Calculated properties

tetragonal Ba1 Cu9 Ge4 (space group I4/mcm) was studied in r²SCAN, where its shear elastic modulus equals 60 GPa and its Young's modulus (Y) equals 154 GPa.

Within r²SCAN, tetragonal Al3 La1 Te6 (space group I422) is found to have a shear elastic modulus of 18 GPa and a Young's modulus (Y) of 43 GPa.

monoclinic Ca6 Ir1 Sr1 (space group C2/c) was studied in r²SCAN, where its shear elastic modulus equals 10 GPa and its Young's modulus (Y) equals 24 GPa.

Within r²SCAN+rVV10, tetragonal Hf1 Mg2 O4 (space group P4₁22) is found to have a shear elastic modulus of 76 GPa and a Young's modulus (Y) of 195 GPa.